Calculated properties

With TASK, we obtain for S substituting for Br (site 2 of 3) in a sheet of AuAlClBr3 (1 in 18) (remark: doubtful) an electron affinity χ of 6.2 eV.
Calculations on TaSrF7 (010) in P21/m (7.2 Å thick) with r²SCAN+rVV10+SOC yield an electron affinity χ of 3.4 eV.
Calculations on B2CS (110) in I-42d (7.3 Å thick) with hybrid DFT (HSE06) yield an electron affinity χ of 4.0 eV.
With DFT (LDA), we obtain for a (110) slab of MnInI3 (thickness ≈ 8 Å, indices referred to the ordered cell, Br substituted for the outermost I) an electron affinity χ of 4.3 eV.
Calculations on a 2D slab of TlBeSbCl6 in P3 (1-layer) with rev-vdW-DF2 (remark: doubtful) yield an electron affinity χ of 2.1 eV.
With r²SCAN-L, we obtain for a 2D slab of AlGeTe3 in P-31m (2L) an electron affinity χ of 4.0 eV.
With DFT (r2SCAN), we obtain for Sn3Ge2Si (010) in Cm (slab thickness 8.6 Å, H-passivated) an electron affinity χ of 3.5 eV.
Calculations on CuBSe2 (010) in Pna21 (3.7 Å thick) with N12-SX yield an electron affinity χ of 3.5 eV.
Calculations on a 2D slab of TiZrHfS6 with r²SCAN+rVV10 yield an electron affinity χ of 5.6 eV.
With HSEsol, we obtain for a neutral tellurium-site vacancy (V_Te) in a sheet of InSiTe3 (cell size N_atoms = 30) (remark: doubtful) an electron affinity χ of 4.2 eV.
Calculations on ordered In0.5Ga0.5Bi (110) in I-42d (4.6 Å thick) with BEEF-vdW yield an electron affinity χ of 3.9 eV.
With r²SCAN+rVV10, we obtain for a 2D slab of PbCa2Br6 an electron affinity χ of 3.3 eV.
Calculations on barium chromate (001) in Cmcm (11.9 Å thick) with DFT (r2SCAN) yield an electron affinity χ of 4.5 eV.
With HSEsol, we obtain for Bi2SSe2 (001) in Pnma (11.2 Å thick) an electron affinity χ of 4.2 eV.
With hybrid DFT (HSE06), we obtain for zirconium at the hafnium position (Zr_Hf) (next to 6 S) in a sheet of SnHf2S5Se (1/6 substitution) an electron affinity χ of 5.3 eV.
With DFT (LDA), we obtain for the (010) surface of MgCd2O3 in Cc (5.2 Å film) an electron affinity χ of 4.5 eV.